With r2SCAN shifted to the HSE06 gap, we obtain for RaSeO3 in P21/m a principal refractive index at 589 nm (axis inclined 18° to c) of 1.75, a n_b(589 nm) of 1.87 and a refractive index at 589 nm in a direction 35° from the a axis of 1.88.
With r2SCAN shifted to the HSE06 gap, we obtain for Sr2(Se2O5)(SeO3) in P-1 a principal refractive index at 589 nm (32° from b) of 1.75, a refractive index at 589 nm in a direction 25° from the a axis of 1.78 and a principal refractive index at 589 nm (axis inclined 47° to c) of 1.88.
With r2SCAN+rVV10 shifted to the HSE06 gap, we obtain for C9H18N4O2 in P-1 a refractive index at 589 nm in a direction 14° from the a axis of 1.62, a principal refractive index at 589 nm (46° from b) of 1.63 and a principal refractive index at 589 nm (axis inclined 40° to c) of 1.70.
Calculations on KMnCl3·2H2O in P-1 with r2SCAN+U shifted to the HSE06 gap yield a principal refractive index at 589 nm (29° from b) of 1.60, a principal refractive index at 589 nm (axis inclined 28° to c) of 1.64 and a refractive index at 589 nm in a direction 37° from the a axis of 1.67.
Calculations on GeNTe in C2/m with r2SCAN+rVV10 shifted to the HSE06 gap yield a n_b(589 nm) of 1.96, a real part of the refractive index for E ∥ a at 589 nm of 2.00 and a refractive index n for 589 nm light polarised normal to (001) of 3.38.
Calculations on YZr3F15 in C2/c with r2SCAN shifted to the HSE06 gap yield a principal refractive index at 589 nm (axis inclined 30° to c) of 1.55, a n_b(589 nm) of 1.56 and a refractive index at 589 nm in a direction 46° from the a axis of 1.57.
With r2SCAN+rVV10 shifted to the HSE06 gap, we obtain for Na2In2GeS6 in Cc a n_b(589 nm) of 2.20, a refractive index at 589 nm in a direction 14° from the a axis of 2.25 and a principal refractive index at 589 nm (axis inclined 33° to c) of 2.26.
Calculations on CaNiVO(PO4)2 in Pnma with r2SCAN+U shifted to the HSE06 gap yield a real part of the refractive index for E ∥ a at 589 nm of 1.82, a n_b(589 nm) of 1.77 and a n_c(589 nm) of 1.86.